Calculated properties

[PET-OMat-S (machine-learned potential)] α-lithium nitridoborate, at p = 15 GPa: lowest optical phonon at the zone centre (negative if imaginary) = 85.29 cm⁻¹
[PBEsol+SOC] SrMgS2 (P4/mmm): theoretical smallest direct gap = 1.543 eV
[SevenNet-0 (machine-learned potential)] As₂Ba₃Br₃PSr₃ (Cm), +3.6% biaxial strain in (010), no Poisson relaxation: energy relative to the unstrained cell = 12.24 meV/atom, mean in-plane stress, positive in tension = 1.298 GPa
[rVV10] Bi₂OS₂ (P4/nmm), (001) in-plane biaxial strain of +1%: lowest optical phonon at the zone centre (negative if imaginary) = 17.76 cm⁻¹
[GGA-PBEsol] HfP₂Pd₂ (P3̄m1): bulk modulus = 166 GPa
[GGA-PBEsol] B1 yttrium mononitride, +1.2% shear, axes [001] and [110] (remark: doubtful: the gap is so narrow that the bands may be crossed or inverted): theoretical band gap = 0.05 eV [measured: unstrained YN (Fm-3m): band gap = 1.5 eV]
[vdW-DF2] C₂SiZr (P6₃mc), (0001) in-plane biaxial strain of -2.25%: volume = 13.6 Å³ per atom
[PET-MAD-S 1.6 (machine-learned potential)] zinc-blende ZnS (F-43m), +1% uniaxial strain along [001]: energy relative to the unstrained cell = 0.409 meV/atom, uniaxial stress, positive in tension = 0.634 GPa